Computed values

r²SCAN+rVV10 predicts that PaHCl2 [R3m] has a magnetisation μ_0M of 0.28 T and a P(E_F) of 100 %.
r²SCAN+rVV10 gives PuIBr [C2/m] a magnetisation μ_0M of 0.67 T and a P(E_F) of 100 %.
r²SCAN+U+rVV10 gives CaVCl4 (calcium vanadium chloride) [C2/m] a magnetisation μ_0M of 0.24 T.
r²SCAN+U gives tetragonal spinel copper manganite a magnetisation μ_0M of 1.10 T and a P(E_F) of 100 %.